Simulation summary

At the r²SCAN+rVV10 level, HgPd(CN)2 (No. 44) shows a density of 5.92 g/cm³, an energy above competing phases of 586 meV/atom and a cohesive energy of 4.55 eV/atom. According to DFT (r2SCAN), MnRhP (No. 189) has a density of 7.82 g/cm³, a cohesive energy of 4.76 eV/atom and a states at Fermi level of 0.41 per eV per atom. At the hybrid DFT (HSE06) level, monoclinic Ba2MgSi2O7 shows a formation energy of -3.08 eV per atom. According to DFT (r2SCAN), KTl2InF6 (No. 14) has a volume of 18.7 Å³ per atom. At the r²SCAN+U level, BeMnAlO4 (No. 19) shows a density of 4.15 g/cm³ and an energy above competing phases of 6 meV/atom. According to hybrid DFT (HSE06), CsNiBr3 (No. 194) has a calculated least direct gap of 3.69 eV. According to DFT (r2SCAN), the HgAs2O6(10-12) surface (No. 162) (against: water) has a semilocal ionisation energy of 7.72 eV and a semilocal electron affinity of 6.11 eV. At the r²SCANh level, La2MgSnO6 (No. 148) shows a net magnetic moment of 0.00 μB per atom. According to the learned potential PET-MAD, at its own relaxed structure and not DFT's, Y2ZrGe2 (No. 127) has a volume in a learned potential, at its own relaxed structure of 23.02 Å³ per atom, a formation energy in a learned potential, at its own relaxed structures of -0.847 eV per atom and an energy above rivals in a learned potential, at its own relaxed structures of 116 meV per atom. At the DFT (r2SCAN) level, LaRuAuP2 (P4/nmm) shows a volume of 18.8 Å³ per atom. At the DFT (r2SCAN) level, ZrRh2 (No. 227) shows a net magnetic moment of 0.00 μB per atom. At the DFT (r2SCAN) level, Ti4Fe3Pd (No. 229) shows a largest atomic moment of 1.96 μB, a magnetisation of 0.12 T and a size of the spin polarisation at Fermi level of 28 %.